Calculated properties

r2SCAN+rVV10 gives a free-standing (010) slab of polar orthorhombic (Pca21) HfO$_2$ with 6 cation layers (polar axis c, 2×1 cell, bare) (remark: not checked against measurements) a polar displacement in the film's middle as a share of the bulk's (along the bulk's direction) of 88 %, a polar displacement of the cations relative to the anions in the film's middle (in-plane magnitude) of 0.253 Å and a polar displacement of the cations relative to the anions in the film's middle (out-of-plane magnitude) of 0.000 Å. r2SCAN+rVV10 predicts that a free-standing (001) slab of polar orthorhombic (Pca21) Hf$_{0.5}$Zr$_{0.5}$O$_2$ with 4 cation layers (polar axis c, Hf and Zr in alternate planes, 1×2 cell, with 1 × (O²⁻ added on the positive face and O²⁻ taken off on the negative face) per 53 Å² cell) (remark: not checked against measurements; it may have no barrier to the lower form; only metastable) has a polar displacement in the film's middle as a share of the bulk's (along the bulk's direction) of 111 %, a polar displacement of the cations relative to the anions in the film's middle (in-plane magnitude) of 0.053 Å and a polar displacement of the cations relative to the anions in the film's middle (toward the positive face) of 0.320 Å.